Simulation summary

LAK on r2SCAN geometries run on a-InGaZnO4, Ga atom (neighbours O at 1.81, 1.84, 1.85 and 1.89 Å; nearest metal Ga at 2.92 Å; 4.47 Å from the defect) at an O vacancy (charge +1; the missing O was bonded to 1 Ga and 2 Zn; nearest metals Zn at 1.8 Å, Ga at 1.8 Å, Zn at 2.3 Å, Zn at 2.6 Å and Zn at 3.2 Å) (remark: a learned potential made the glass; it may ionize in a larger cell; this form is never the stable one in HSE06) finished: N_s↑ − N_s↓ in the atom's PAW sphere = 0.005 electrons, p-electron spin moment of the atom within its PAW sphere = 0.004 electrons, d-orbital spin population in the atom's PAW sphere = 0.001 electrons